Simulation summary

With r2SCAN meta-GGA, we obtain for rhombohedral Pd3S2 in R32, No. 155 a stiffness coefficient c11 of 164 GPa, a stiffness coefficient c12 of 106 GPa, a stiffness coefficient c13 of 73.9 GPa, a stiffness coefficient c33 of 183 GPa, a stiffness coefficient c44 of 32.3 GPa and a stiffness coefficient c14 of 6.8 GPa.

Calculations on C13H19N3S2 in P-1 with r2SCAN+rVV10 yield an average Bader charge of C of 0.13 e, an average Bader charge of H of 0.06 e, an average Bader charge of N of -0.98 e and an average Bader charge of S of 0.09 e.

With r2SCAN meta-GGA, we obtain for monoclinic Na2Cd2Se2S in C2/m, No. 12 a r²SCAN energy gap without spin-orbit interaction of 1.76 eV.

With HSE06 hybrid DFT, we obtain for monoclinic PbN2I2 in C2/m, No. 12 a calculated minimum direct band gap of 3.59 eV, a calculated band gap with SOC of 2.45 eV and a calculated smallest same-k valence-to-conduction gap with SOC of 2.64 eV.

Calculations on La9Al3O2 in P-3m1 with r2SCAN meta-GGA yield an average Bader charge of La of 0.94 e, an average Bader charge of Al of -1.71 e and an average Bader charge of O of -1.47 e.

With r2SCAN meta-GGA, we obtain for tetragonal Ca2Pt7GaP3 in I-4m2, No. 119 a Re(ε) at 633 nm of -1.6 and an imaginary part of the dielectric constant at a wavelength of 633 nm of 24.

With r2SCAN meta-GGA, we obtain for monoclinic Li3TaO4 in C2/m, No. 12 an atomization energy per atom with SOC of 5.60 eV/atom.

With r2SCAN meta-GGA, we obtain for orthorhombic NbMoPd4 in Pmmm, No. 47 a calculated E_gap of 0.00 eV.

With r2SCAN meta-GGA, we obtain for Mn6Fe6GeSi3 in R-3m a largest sphere-integrated spin magnetic moment of 2.94 μB.

With r2SCAN meta-GGA, we obtain for monoclinic Sc8Ag2Zn in C2/m, No. 12 an E_form of -0.16 eV/atom.

Calculations on trigonal TlZnSbCl6 in P312, No. 149 with r2SCAN+rVV10 yield an electron density-of-states effective mass of 2.2 m₀, a N_C (300 K) of 8e+19 per cm³, a ΔE to next CB of 0.15 eV, a hole effective mass m_p* of 2.4 m₀, a density of states effective mass of holes of 2.3 m₀ and a N_V (300 K) of 8.9e+19 per cm³.

With r2SCAN meta-GGA, we obtain for orthorhombic Sc2HfRu3Si3 in Amm2, No. 38 a Ru-site μ_spin magnitude (incl. SOC) of 0.15 μB and a total spin moment M_spin with spin–orbit coupling (SOC) of 0.10 μB per formula unit.

With r2SCAN+rVV10, we obtain for monoclinic La2SnSe4 in C2/m, No. 12 an average volume of lanthanum atoms by Bader partitioning of 23.0 Å^3, an average volume of tin atoms by Bader partitioning of 24.2 Å^3 and an average volume of selenium atoms by Bader partitioning of 38.5 Å^3.

With r2SCAN meta-GGA, we obtain for cubic SrCaZn2 in Fm-3m, No. 225 a n(Zn 3d) per atom summed over filled states of 10 and a DOS-weighted average of E − E_F over occupied Zn 3d states of -7.17 eV.

Calculations on orthorhombic ScMg2Zn in Cmcm, No. 63 with r2SCAN meta-GGA yield an unscreened plasma energy of the conduction electrons of 4.18 eV, a smallest eigenvalue of the unscreened plasma frequency tensor of 3.87 eV, a lowest plasmon energy ħω_pl of 12.27 eV, a −ε′/ε″ (633 nm) of 0.33, a solar absorptance of an opaque sample of 38 % and a light transmittance τ_v of a 10 nm layer of 26 %.

Calculations on trigonal Cs3Tl(SeO4)2 in P-3m1, No. 164 with r2SCAN meta-GGA yield an E_form of -1.39 eV/atom.